DFT results

Compound & Space group & System & Functional & Remark & Result \\
\hline
NpH3 & P-3m1 & +3.6% biaxial strain in the (0001) plane & GAM & doubtful: the average over energy may be far from the value at the Fermi level itself, and can even change the other way & DOS within ~0.4 eV of EF 0.965 states/eV per atom \\
tetragonal BiMnAg & P4/nmm & - & DFT (PBEsol) & - & magnetic moment 0.00 Bohr magnetons per atom \\
monoclinic CdPbTe2 & C2/m & - & DFT-LDA & - & DOS within ~0.4 eV of EF 0.206 states/eV per atom \\
SrNiO2 & P4/mmm & - & HSE06 hybrid DFT & - & magnetic moment 0.00 Bohr magnetons per atom \\
CuAgGa2S3Te & Cm & - & HSE06 hybrid DFT & doubtful & directionally averaged hole effective mass (harmonic mean) 0.428 m_e \\
tetragonal CrRb2Cl2Br2 & I4/mmm & - & SevenNet-l3i5 (machine-learned potential) & - & arithmetic mean of the Voigt and Reuss shear moduli 4.13 GPa; modulus of elasticity (Hill average) 11.37 GPa; C11 24.35 GPa; C12 15.24 GPa; C13 9.10 GPa; C33 23.97 GPa \\
trigonal Pb6Sr2RaAs6 & P-31m & - & r2SCAN meta-GGA & - & formation energy per atom -0.53 eV/atom \\
monoclinic La3GeS2 & C2/m & ordered, space group C2/m & DFT (PBEsol) & - & formation energy per atom -1.79 eV/atom \\